compound & space group & system & theory & result \\
\hline
Sc2TiN & Immm & - & rev-vdW-DF2 & density of states within about 0.2 eV of the Fermi energy 0.875 states/eV per atom; average electron speed at the Fermi level 2.256 10⁵ m/s \\
GaInSeTe & P3m1, no. 156 & biaxially strained by -1.5% in the (0001) plane & rVV10 & strain-induced change in total energy 3.270 meV atom⁻¹; mean biaxial stress (tension positive) -1.139 GPa \\